Computed values

Formula & Case & Functional & Remark & Oxygen-17 quadrupolar coupling C_Q [MHz] & EFG asymmetry parameter η \\
\hline
amorphous form of InGaZnO$_4$ & O atom (bonded to 2 In, 1 Ga and 1 Zn; 3.70 Å from the defect) at interstitial H (charge -1; as H on metal; nearest metals Zn at 1.7 Å, Zn at 1.8 Å, In at 2.2 Å, Zn at 2.5 Å and In at 3.2 Å) & r²SCAN & such values missed their lab check; a learned potential made the glass; usually not the lowest form at this charge & -2.74 & 0.81 \\